First-principles data

According to r²SCAN, LaYPd₂As₂ (lanthanum yttrium palladium arsenide) (P-3m1) has an electric field gradient Vzz at As of -6.66 ×10²¹ V/m², an EFG asymmetry parameter η at the As site of 0.00, a magnitude of CQ(As) of 50.1 MHz and a highest ν_NQR(As) of 25.1 MHz.